Sn2GeS6 (space group #148), external pressure of 3 GPa by rev-vdW-DF2 => electron band mass 0.32 m_0
CdAg2SiSe3Te (space group #8), external pressure of 1.5 GPa by DFT (PBEsol) => electron band mass 0.07 m_0
BaSrSn4O6 (space group Amm2) by DFT (PBEsol) => electron band mass 0.17 m_0
La2TaNbN4O2 (space group Pm), on the lattice of Y2TaNbN4O2 by DFT (PBEsol) => electron band mass 0.80 m_0
ordered Ba0.5Sr0.5Al2Te2Se2 (space group #21) by DFT-LDA => electron band mass 0.40 m_0
Pb2Cd3Se5 (space group #44) by vdW-DF-cx (remark: doubtful: it relaxed to a cell whose proportions differ from the given one's by over 8%) => electron band mass 0.58 m_0
C4H8N10O8 (space group P-1), at 4.5 GPa by r2SCAN+D3(BJ) (remark: doubtful) => electron band mass 3.90 m_0
ordered Mg0.4Hg0.4Zn0.2Te (space group #119), +1% biaxial strain parallel to (001) by OFR2 => electron band mass 0.09 m_0
La2WO6 (space group Pmn21) by r2SCAN meta-GGA => electron band mass 1.51 m_0
C10H6Cl2N2S2 (space group #2), external pressure of 1 GPa by r2SCAN+rVV10 => electron band mass 0.84 m_0
CF4 (space group #36), external pressure of 2 GPa by r2SCAN+D3(BJ) => electron band mass 0.66 m_0
InBiO3 (space group #33), +1.6% [010] uniaxial strain, lateral dimensions fixed by DFT (PBEsol) => electron band mass 0.97 m_0
Si2H2Cl4 (space group #14) by HSE06+D3(BJ) => electron band mass 1.66 m_0
LiHgPS4 (space group I-4) by BEEF-vdW => electron band mass 0.51 m_0
PtCs2Cl4IBr (space group #107) by BEEF-vdW => electron band mass 0.57 m_0
Rb2AgLuF6 (space group Fm-3m) by DFT (PBEsol) => electron band mass 0.50 m_0
As2S3 (space group #2), +2% biaxial strain parallel to (001) by rev-vdW-DF2 => electron band mass 0.67 m_0
HfPbRb2Se4 (space group #10) by r2SCAN meta-GGA (remark: doubtful) => electron band mass 0.58 m_0
Mn2Ag2NiO6 (space group #146) by DFT (PBEsol) => electron band mass 1.25 m_0
ordered In0.4Al0.6P0.8Sb0.2 (space group #44) by MS1 (remark: doubtful) => electron band mass 0.36 m_0
SnCdSeTe (space group P63mc), on the lattice of SnZnSeTe by HSE06 hybrid DFT (remark: doubtful) => electron band mass 0.40 m_0
C16H48Ge4In2P2 (space group #2) by r2SCAN+D3(BJ) => electron band mass 0.49 m_0
ZrPbO3 (space group #99) by r2SCAN meta-GGA => electron band mass 0.34 m_0
Ta2MgS4 (space group #58) by r2SCAN meta-GGA (remark: doubtful) => electron band mass 0.52 m_0
LiYNiSn (space group F-43m) by DFT (PBEsol) => electron band mass 0.81 m_0
HfZrTi2O8 (space group Cm), -2.4% biaxial strain in the (001) plane, other dimensions held by GLLB-SC => electron band mass 1.21 m_0
Cu2CaS2 (space group #164) by LDA+U => electron band mass 0.19 m_0
4H-SiC, shear strain of +2.4% between the [1-100] and [0001] directions by GLLB-SC (remark: doubtful) => electron band mass 0.36 m_0 [lab value: unstrained SiC (4H, P63mc): electron mass 0.4 m_e (per valley with 3 valleys, used for Richardson constant on (0001))]
C22H12O2 (space group P1) by mTASK => electron band mass 2.46 m_0
C10H5ClF2As2OS (space group #2) by r2SCAN+D3(BJ) (remark: doubtful: this method may have relaxed the cell to another structure than the given one) => electron band mass 4.66 m_0
C2H10BN (space group #14), external pressure of 3 GPa by PBEsol+D3(BJ) => electron band mass 0.89 m_0
AuKCl4 (space group #14), uniaxial strain ε = +0.8% along [010] by WC => electron band mass 0.92 m_0